anion-doped polar o-HfO2 with 3.12% of the anion sites occupied by N and 1.56% of the O sites vacant as charge compensation (film normal (001), -2% biaxial strain, Hf32O61N2 supercell, collective polarization reversal by polar-spacer layer role swap) was studied in LDA (remark: the same calculation in r2SCAN+rVV10 missed its lab check; real films switch at far lower fields), where its forward intrinsic coercive field (maximum-slope estimate from the switching path) equals 16.1 MV/cm and its homogeneous-switching coercive field from the path's steepest slope, backward equals 12.0 MV/cm.
wurtzite Al0.67Sc0.33N alloyed with Zn and Si at 8.33% and 8.33% of the cation sites, respectively (zero stress, one Al24Sc16Si4Zn4N48 SQS supercell, coherent switching path through the planar layered-hexagonal structure) was studied in r2SCAN+rVV10 (remark: this method missed its lab check; real films switch at far lower fields), where its forward intrinsic coercive field (maximum-slope estimate from the switching path) equals 13.8 MV/cm and its homogeneous-switching coercive field from the path's steepest slope, backward equals 13.6 MV/cm.
polar orthorhombic (Pca21) ZrO2 with Zn on 3.12% of the cation sites and compensating vacancies on 1.56% of the O sites ((001) film at -2% biaxial strain, one quasi-random Zr31ZnO63 cell, uniform polarization reversal with oxygen crossing the cation planes, through Pbcm) was studied in r2SCAN (remark: the same calculation in r2SCAN+rVV10 missed its lab check; real films switch at far lower fields), where its forward intrinsic coercive field (maximum-slope estimate from the switching path) equals 14.1 MV/cm and its homogeneous-switching coercive field from the path's steepest slope, backward equals 14.1 MV/cm.
Al- and Ta-codoped o-Hf0.5Zr0.5O2 (Pca2₁), Al at 6.25% and Ta at 6.25% of the cation sublattice (Hf14Zr14Al2Ta2O64 SQS (one configuration), (001) film strained biaxially by -2%, collective polarization reversal with role reversal of polar and spacer layers) was studied in LDA (remark: the same calculation in r2SCAN+rVV10 missed its lab check; real films switch at far lower fields), where its forward intrinsic coercive field (maximum-slope estimate from the switching path) equals 14.4 MV/cm and its homogeneous-switching coercive field from the path's steepest slope, backward equals 12.6 MV/cm.
wurtzite Al0.67Sc0.33N alloyed with Mg and Ti at 4.17% and 4.17% of the cation sites, respectively (zero stress, one Al28Sc16Ti2Mg2N48 SQS supercell, coherent switching path through the planar layered-hexagonal structure) was studied in PBEsol (remark: the same calculation in r2SCAN+rVV10 missed its lab check; real films switch at far lower fields), where its forward intrinsic coercive field (maximum-slope estimate from the switching path) equals 5.8 MV/cm and its homogeneous-switching coercive field from the path's steepest slope, backward equals 5.1 MV/cm.
polar orthorhombic (Pca21) Hf0.75Zr0.25O2 with Al on 6.25% of the cation sites and compensating vacancies on 1.56% of the O sites (σ = 0, one Hf23Zr7Al2O63 SQS supercell, coherent polarization reversal with polar/spacer layer exchange) was studied in r2SCAN+rVV10 (remark: this method missed its lab check; real films switch at far lower fields), where its forward intrinsic coercive field (maximum-slope estimate from the switching path) equals 9.6 MV/cm and its homogeneous-switching coercive field from the path's steepest slope, backward equals 7.4 MV/cm.
polar orthorhombic (Pca21) Hf0.5Zr0.5O2 with Zn on 3.12% of the cation sites and compensating vacancies on 1.56% of the O sites ((111)-oriented film at 0% epitaxial strain, biaxial, one Zr16Hf15ZnO63 special quasirandom structure, uniform switching through the Pbcm phase, oxygen ions passing through the cation planes) was studied in r2SCAN (remark: the same calculation in r2SCAN+rVV10 missed its lab check; real films switch at far lower fields), where its forward intrinsic coercive field (maximum-slope estimate from the switching path) equals 16.5 MV/cm and its homogeneous-switching coercive field from the path's steepest slope, backward equals 16.0 MV/cm.
polar orthorhombic (Pca21) Hf0.5Zr0.5O2 with Mg on 6.25% of the cation sites and compensating vacancies on 3.12% of the O sites (Hf15Zr15Mg2O62 SQS (one configuration), (001) film strained biaxially by 0%, collective polarization reversal with role reversal of polar and spacer layers) was studied in r2SCAN+rVV10 (remark: this method missed its lab check; real films switch at far lower fields), where its forward intrinsic coercive field (maximum-slope estimate from the switching path) equals 9.0 MV/cm and its homogeneous-switching coercive field from the path's steepest slope, backward equals 4.0 MV/cm.
Pca2₁ HfO2 with 6.25% Ti on the cation sites (Hf30Ti2O64 SQS (one configuration), (001) film strained biaxially by +2%, collective polarization reversal with role reversal of polar and spacer layers) was studied in r2SCAN (remark: the same calculation in r2SCAN+rVV10 missed its lab check; probably an upper bound; real films switch at far lower fields), where its forward intrinsic coercive field (maximum-slope estimate from the switching path) equals 32.1 MV/cm and its homogeneous-switching coercive field from the path's steepest slope, backward equals 27.0 MV/cm.
ferroelectric orthorhombic (Pca2_1) ZrO2 with 3.12% uncompensated oxygen vacancies (per O site) ((001) orientation, 0% equibiaxial strain, Zr32O62 simulation cell, homogeneous switching through the tetragonal (T) phase) was studied in r2SCAN (remark: the same calculation in r2SCAN+rVV10 missed its lab check; real films switch at far lower fields), where its forward intrinsic coercive field (maximum-slope estimate from the switching path) equals 10.6 MV/cm and its homogeneous-switching coercive field from the path's steepest slope, backward equals 10.6 MV/cm.
Within PBEsol, polar orthorhombic (Pca21) HfO2 with Y on 6.25% of the cation sites and compensating vacancies on 1.56% of the O sites (biaxially strained (-3%) (001) film, single Hf30Y2O63 SQS, coherent polarization reversal through the tetragonal structure) (remark: the same calculation in r2SCAN+rVV10 missed its lab check; real films switch at far lower fields) is found to have a forward intrinsic coercive field (maximum-slope estimate from the switching path) of 14.3 MV/cm and a homogeneous-switching coercive field from the path's steepest slope, backward of 12.1 MV/cm.
anion-doped polar o-Hf0.5Zr0.5O2 with 3.12% of the anion sites occupied by N and 1.56% of the O sites vacant as charge compensation (biaxially strained (-2%) (111) film, single Hf16Zr16O61N2 SQS, coherent polarization reversal through the tetragonal structure) was studied in r2SCAN+rVV10 (remark: this method missed its lab check; the tetragonal structure is distorted; real films switch at far lower fields), where its forward intrinsic coercive field (maximum-slope estimate from the switching path) equals 9.8 MV/cm and its homogeneous-switching coercive field from the path's steepest slope, backward equals 6.6 MV/cm.
polar orthorhombic (Pca21) ZrO2 with Al on 3.12% of the cation sites and V on 3.12% of the cation sites (stress-free, one quasi-random Zr30AlVO64 cell, uniform polarization reversal with oxygen crossing the cation planes, through Pbcm) was studied in LDA (remark: the same calculation in r2SCAN+rVV10 missed its lab check; real films switch at far lower fields), where its forward intrinsic coercive field (maximum-slope estimate from the switching path) equals 12.9 MV/cm and its homogeneous-switching coercive field from the path's steepest slope, backward equals 13.3 MV/cm.
polar orthorhombic (Pca21) HfO2 with Al on 12.5% of the cation sites and compensating vacancies on 3.12% of the O sites (Hf28Al4O62 SQS (one configuration), (001) film strained biaxially by 0%, collective polarization reversal with role reversal of polar and spacer layers) was studied in r2SCAN (remark: the same calculation in r2SCAN+rVV10 missed its lab check; a more distorted form of the stress-free polar phase is lower; real films switch at far lower fields), where its forward intrinsic coercive field (maximum-slope estimate from the switching path) equals 5.0 MV/cm and its homogeneous-switching coercive field from the path's steepest slope, backward equals 6.5 MV/cm.
polar orthorhombic (Pca21) Hf0.5Zr0.5O2 with Y on 3.12% of the cation sites and F on 1.56% of the anion sites (stress-free, one quasi-random Zr16Hf15YO63F cell, uniform polarization reversal with oxygen crossing the cation planes, through Pbcm) was studied in r2SCAN+rVV10 (remark: this method missed its lab check; real films switch at far lower fields), where its forward intrinsic coercive field (maximum-slope estimate from the switching path) equals 15.3 MV/cm and its homogeneous-switching coercive field from the path's steepest slope, backward equals 15.2 MV/cm.
Zn- and W-codoped o-ZrO2 (Pca2₁), Zn at 3.12% and W at 3.12% of the cation sublattice (stress-free, single Zr30ZnWO64 special quasirandom structure, collective polarization reversal through the nonpolar tetragonal intermediate) was studied in r2SCAN+rVV10 (remark: this method missed its lab check; real films switch at far lower fields), where its forward intrinsic coercive field (maximum-slope estimate from the switching path) equals 6.2 MV/cm and its homogeneous-switching coercive field from the path's steepest slope, backward equals 9.6 MV/cm.
Within r2SCAN+rVV10, polar orthorhombic (Pca21) Hf0.5Zr0.5O2 with Er on 6.25% of the cation sites and compensating vacancies on 1.56% of the O sites (biaxially strained (0%) (111) film, single Hf15Zr15Er2O63 SQS, coherent polarization reversal through the tetragonal structure) (remark: this method missed its lab check; real films switch at far lower fields) is found to have a forward intrinsic coercive field (maximum-slope estimate from the switching path) of 10.7 MV/cm and a homogeneous-switching coercive field from the path's steepest slope, backward of 9.2 MV/cm.
polar orthorhombic (Pca21) ZrO2 with Ga on 6.25% of the cation sites and compensating vacancies on 1.56% of the O sites ((111) film at 0% biaxial strain, one quasi-random Zr30Ga2O63 cell, uniform polarization reversal with oxygen crossing the cation planes, through Pbcm) was studied in PBEsol (remark: the same calculation in r2SCAN+rVV10 missed its lab check; real films switch at far lower fields), where its forward intrinsic coercive field (maximum-slope estimate from the switching path) equals 14.8 MV/cm and its homogeneous-switching coercive field from the path's steepest slope, backward equals 13.8 MV/cm.
polar orthorhombic (Pca21) HfO2 with Sc on 12.5% of the cation sites and compensating vacancies on 3.12% of the O sites (biaxially strained (+2%) (111) film, single Hf28Sc4O62 SQS, coherent polarization reversal through the tetragonal structure) was studied in LDA (remark: the same calculation in r2SCAN+rVV10 missed its lab check; the tetragonal structure is distorted; real films switch at far lower fields), where its forward intrinsic coercive field (maximum-slope estimate from the switching path) equals 13.8 MV/cm and its homogeneous-switching coercive field from the path's steepest slope, backward equals 18.0 MV/cm.
Within PBEsol, polar orthorhombic (Pca21) Hf0.5Zr0.5O2 with Ba on 3.12% of the cation sites and compensating vacancies on 1.56% of the O sites ((111) film at -2% biaxial strain, one quasi-random Zr16Hf15BaO63 cell, uniform polarization reversal with the polar and spacer layers swapping roles) (remark: the same calculation in r2SCAN+rVV10 missed its lab check; real films switch at far lower fields) is found to have a forward intrinsic coercive field (maximum-slope estimate from the switching path) of 9.1 MV/cm and a homogeneous-switching coercive field from the path's steepest slope, backward of 4.4 MV/cm.
wurtzite-structure AlN with 6.25% cation-site occupancy by silicon and 2.08% charge-compensating metal-site vacancies ((0001) epitaxial film, biaxial strain of -1%, alloy modelled by one Al44Si3N48 SQS, spatially uniform P reversal passing through hexagonal BN-like layers) was studied in r2SCAN (remark: the same calculation in r2SCAN+rVV10 missed its lab check; real films switch at far lower fields), where its forward intrinsic coercive field (maximum-slope estimate from the switching path) equals 40.8 MV/cm and its homogeneous-switching coercive field from the path's steepest slope, backward equals 40.8 MV/cm.
polar orthorhombic (Pca21) HfO2 with Gd on 6.25% of the cation sites and compensating vacancies on 1.56% of the O sites (Hf30Gd2O63 SQS (one configuration), (001) film strained biaxially by -2%, collective polarization reversal with role reversal of polar and spacer layers) was studied in r2SCAN (remark: the same calculation in r2SCAN+rVV10 missed its lab check; real films switch at far lower fields), where its forward intrinsic coercive field (maximum-slope estimate from the switching path) equals 15.2 MV/cm and its homogeneous-switching coercive field from the path's steepest slope, backward equals 9.8 MV/cm.
polar orthorhombic (Pca21) Hf0.5Zr0.5O2 ((011) film at +3% biaxial strain, one quasi-random Hf16Zr16O64 cell, uniform polarization reversal through the tetragonal structure) was studied in LDA (remark: the same calculation in r2SCAN+rVV10 missed its lab check; the tetragonal structure is distorted; real films switch at far lower fields), where its forward intrinsic coercive field (maximum-slope estimate from the switching path) equals 14.1 MV/cm and its homogeneous-switching coercive field from the path's steepest slope, backward equals 13.8 MV/cm.
Within r2SCAN+rVV10, La- and H-doped o-Hf0.5Zr0.5O2 (Pca2₁), La on 3.12% of cation sites and H on 1.56% of anion sites (σ = 0, one Zr16Hf15LaO63H SQS supercell, coherent polarization reversal with polar/spacer layer exchange) (remark: this method missed its lab check; another path to the same state is lower; real films switch at far lower fields) is found to have a forward intrinsic coercive field (maximum-slope estimate from the switching path) of 16.0 MV/cm and a homogeneous-switching coercive field from the path's steepest slope, backward of 14.0 MV/cm.
wurtzite GaN alloyed with Sr and Hf at 25% and 25% of the cation sites, respectively (zero stress, one Ga24Sr12Hf12N48 SQS supercell, coherent switching path through the planar layered-hexagonal structure) was studied in PBEsol (remark: the same calculation in r2SCAN+rVV10 missed its lab check; real films switch at far lower fields), where its forward intrinsic coercive field (maximum-slope estimate from the switching path) equals 26.0 MV/cm and its homogeneous-switching coercive field from the path's steepest slope, backward equals 19.9 MV/cm.
polar orthorhombic (Pca21) Hf0.75Zr0.25O2 with Ba on 3.12% of the cation sites and compensating vacancies on 1.56% of the O sites (σ = 0, Hf23Zr8BaO63 SQS (one configuration), homogeneous P reversal through Pbcm, O anions traversing the metal planes) was studied in PBEsol (remark: the same calculation in r2SCAN+rVV10 missed its lab check; real films switch at far lower fields), where its forward intrinsic coercive field (maximum-slope estimate from the switching path) equals 18.7 MV/cm and its homogeneous-switching coercive field from the path's steepest slope, backward equals 17.6 MV/cm.
Within r2SCAN+rVV10, polar orthorhombic (Pca21) Hf0.5Zr0.5O2 with Sc on 12.5% of the cation sites and compensating vacancies on 3.12% of the O sites (Hf14Zr14Sc4O62 SQS (one configuration), (001) film strained biaxially by +2%, collective polarization reversal with role reversal of polar and spacer layers) (remark: this method missed its lab check; real films switch at far lower fields) is found to have a forward intrinsic coercive field (maximum-slope estimate from the switching path) of 18.8 MV/cm and a homogeneous-switching coercive field from the path's steepest slope, backward of 12.7 MV/cm.
polar orthorhombic (Pca21) HfO2 with Sc on 6.25% of the cation sites and compensating vacancies on 1.56% of the O sites ((111)-oriented film at +2% epitaxial strain, biaxial, one Hf30Sc2O63 special quasirandom structure, uniform switching through the Pbcm phase, oxygen ions passing through the cation planes) was studied in r2SCAN (remark: the same calculation in r2SCAN+rVV10 missed its lab check; real films switch at far lower fields), where its forward intrinsic coercive field (maximum-slope estimate from the switching path) equals 19.7 MV/cm and its homogeneous-switching coercive field from the path's steepest slope, backward equals 19.5 MV/cm.
Within LDA, wurtzite GaN alloyed with Be and Zr at 8.33% and 8.33% of the cation sites, respectively (zero stress, one Ga40Be4Zr4N48 SQS supercell, coherent switching path through the planar layered-hexagonal structure) (remark: the same calculation in r2SCAN+rVV10 missed its lab check; real films switch at far lower fields) is found to have a forward intrinsic coercive field (maximum-slope estimate from the switching path) of 29.2 MV/cm and a homogeneous-switching coercive field from the path's steepest slope, backward of 30.2 MV/cm.
Within r2SCAN+rVV10, wurtzite GaN alloyed with Zn and W at 6.25% and 2.08% of the cation sites, respectively (zero stress, one Ga44Zn3WN48 SQS supercell, coherent switching path through the planar layered-hexagonal structure) (remark: this method missed its lab check; real films switch at far lower fields) is found to have a forward intrinsic coercive field (maximum-slope estimate from the switching path) of 35.9 MV/cm and a homogeneous-switching coercive field from the path's steepest slope, backward of 36.6 MV/cm.
polar orthorhombic (Pca21) Hf0.5Zr0.5O2 with Be on 3.12% of the cation sites and compensating vacancies on 1.56% of the O sites (Zr16Hf15BeO63 SQS (one configuration), (001) film strained biaxially by -2%, collective polarization reversal with role reversal of polar and spacer layers) was studied in PBEsol (remark: the same calculation in r2SCAN+rVV10 missed its lab check; real films switch at far lower fields), where its forward intrinsic coercive field (maximum-slope estimate from the switching path) equals 10.8 MV/cm and its homogeneous-switching coercive field from the path's steepest slope, backward equals 10.6 MV/cm.
Within PBEsol, wurtzite GaN alloyed with Mg and Hf at 16.7% and 16.7% of the cation sites, respectively ((0001) epitaxial film, biaxial strain of 0%, alloy modelled by one Ga32Mg8Hf8N48 SQS, spatially uniform P reversal passing through hexagonal BN-like layers) (remark: the same calculation in r2SCAN+rVV10 missed its lab check; real films switch at far lower fields) is found to have a forward intrinsic coercive field (maximum-slope estimate from the switching path) of 25.9 MV/cm and a homogeneous-switching coercive field from the path's steepest slope, backward of 26.3 MV/cm.